crystal	space group	system	theory	remark	result
CaAuAs	P6₃mc	-	PET-OMAD-S (machine-learned potential)	-	bulk modulus B0 63 GPa
cesium scandium molybdate (CsScMo₂O₈)	P3̄m1	vanadium dopant on a molybdenum site, 1 in 6	r2SCAN	doubtful: the cell's symmetry or starting geometry may have kept it from a lower structure	theoretical maximum bandgap in the neighbourhood of the Fermi energy 3.724 eV; theoretical E_gap (HOMO-LUMO) 0.000 eV
Pb₂SnSSe₂	Imm2	(100) surface, 6.3 Å film	r2SCAN	-	theoretical direct band gap 0.558 eV
LaTa₄O₁₂	Im3̄m	neutral Laᵢ, 34-atom cell	r2SCAN	-	maximum atomic displacement in the host lattice 0.276 Å